First-principles data

Within optB86b-vdW on r²SCAN geometries, Be diffusion via vacancies in divanadium nitride (V2N) (P-31m, trigonal) (on V's site, paired with a vacancy of V, rich limits set by the pure elements or spontaneous vacancies, ignoring other compounds) (remark: the same calculation in r2SCAN missed its lab check; a structure wasn't relaxed in its final electronic state; diffusion in real samples may be far faster) is found to have an Ea for diffusion, equilibrium cv, V-rich of 4.96 eV and an Ea for diffusion, equilibrium cv, N-rich of 3.31 eV.

Hf migration by the vacancy mechanism in Ti (P63/mmc) (on Ti's site, paired with a vacancy of Ti) was studied in PBEsol on r²SCAN geometries (remark: the same calculation in r2SCAN missed its lab check on differences between solutes; a structure wasn't relaxed in its final electronic state), where its diffusion activation energy at the equilibrium vacancy concentration equals 2.64 eV and its extrinsic diffusion activation energy (fixed vacancy concentration) equals 0.43 eV.

Ge diffusion via vacancies in niobium carbide (NbC) (Fm-3m, cubic) (on C's site, paired with a vacancy of C, rich limits set by the pure elements or spontaneous vacancies, ignoring other compounds) was studied in DFT (r2SCAN) (remark: this method missed its lab check; diffusion in real samples may be far faster), where its Ea for diffusion, equilibrium cv, Nb-rich equals 3.29 eV and its Ea for diffusion, equilibrium cv, C-rich equals 3.36 eV.

Within RPBE on r²SCAN geometries, Ca diffusion via vacancies in trinickel silicide (Ni3Si) (Pm-3m, cubic) (on Ni's site, paired with a vacancy of Ni, rich limits set by the pure elements or spontaneous vacancies, ignoring other compounds) (remark: the same calculation in r2SCAN missed its lab check; diffusion in real samples may be far faster) is found to have an Ea for diffusion, equilibrium cv, Ni-rich of 1.99 eV and an Ea for diffusion, equilibrium cv, Si-rich of 1.43 eV.

Ca diffusion via vacancies in dititanium nitride (Ti2N) (P4_2/mnm, tetragonal) (on Ti's site, paired with a vacancy of Ti, rich limits set by the pure elements or spontaneous vacancies, ignoring other compounds) was studied in optB86b-vdW on r²SCAN geometries (remark: the same calculation in r2SCAN missed its lab check; diffusion in real samples may be far faster), where its Ea for diffusion, equilibrium cv, Ti-rich equals 5.89 eV and its Ea for diffusion, equilibrium cv, N-rich equals 3.72 eV.

Within optB86b-vdW on r²SCAN geometries, Cd migration by the vacancy mechanism in Al3Sc (Pm-3m) (on Al's site, paired with a vacancy of Al, rich limits set by the pure elements or spontaneous vacancies, ignoring other compounds) (remark: the same calculation in r2SCAN missed its lab check; diffusion in real samples may be far faster) is found to have an Ea for diffusion, equilibrium cv, Al-rich of 2.38 eV and an Ea for diffusion, equilibrium cv, Sc-rich of 1.74 eV.

Cr migration by the vacancy mechanism in TiAl3 (I4/mmm) (starting from Cr on Al's site and a vacancy of Al, whose lowest pair has Cr moved to Ti's site, rich limits set by the pure elements or spontaneous vacancies, ignoring other compounds) was studied in PBEsol on r²SCAN geometries (remark: the same calculation in r2SCAN missed its lab check; an upper bound; diffusion in real samples may be far faster), where its Ea for diffusion, equilibrium cv, Ti-rich equals 2.70 eV and its Ea for diffusion, equilibrium cv, Al-rich equals 3.24 eV.

Within optB86b-vdW on r²SCAN geometries, Sc migration by the vacancy mechanism in Ti2AlN (P63/mmc) (on Al's site, paired with a vacancy of Al) (remark: the same calculation in r2SCAN missed its lab check; an upper bound; diffusion in real samples may be far faster) is found to have an activation energy for diffusion including the vacancy formation energy relative to bulk aluminum of 3.90 eV.

Within optB86b-vdW on r²SCAN geometries, Li diffusion via vacancies in niobium disilicide (NbSi2) (P6_222, hexagonal) (on Si's site, paired with a vacancy of Si, rich limits set by the pure elements or spontaneous vacancies, ignoring other compounds) (remark: the same calculation in r2SCAN missed its lab check; diffusion in real samples may be far faster) is found to have an Ea for diffusion, equilibrium cv, Nb-rich of 2.29 eV and an Ea for diffusion, equilibrium cv, Si-rich of 3.09 eV.

Within DFT (r2SCAN), Ga diffusion via vacancies in ruthenium aluminide (RuAl) (Pm-3m, cubic) (on Al's site, paired with a vacancy of Al, rich limits set by the pure elements or spontaneous vacancies, ignoring other compounds) (remark: this method missed its lab check; a structure wasn't relaxed in its final electronic state; an upper bound; the vacancy wasn't relaxed in its final electronic state; diffusion in real samples may be far faster) is found to have an Ea for diffusion, equilibrium cv, Ru-rich of 5.60 eV and an Ea for diffusion, equilibrium cv, Al-rich of 7.03 eV.

Within RPBE on r²SCAN geometries, La migration by the vacancy mechanism in NiSi2 (Fm-3m) (on Si's site, paired with a vacancy of Si, rich limits set by the pure elements or spontaneous vacancies, ignoring other compounds) (remark: the same calculation in r2SCAN missed its lab check; an upper bound; diffusion in real samples may be far faster) is found to have an Ea for diffusion, equilibrium cv, Ni-rich of -0.82 eV and an Ea for diffusion, equilibrium cv, Si-rich of -0.35 eV.

Within optB86b-vdW on r²SCAN geometries, Pt diffusion via vacancies in AlOs (Pm-3m, cubic) (on Al's site, paired with a vacancy of Al, rich limits set by the pure elements or spontaneous vacancies, ignoring other compounds) (remark: the same calculation in r2SCAN missed its lab check; a lower, disordered structure isn't counted; an upper bound; diffusion in real samples may be far faster) is found to have an Ea for diffusion, equilibrium cv, Os-rich of 5.61 eV and an Ea for diffusion, equilibrium cv, Al-rich of 6.34 eV.